Calculated properties

Calculations on the (230) surface of Ga2MgGeN4 in Pmn2_1, no. 31 with r2SCAN yield a surface energy of 1.8 J/m².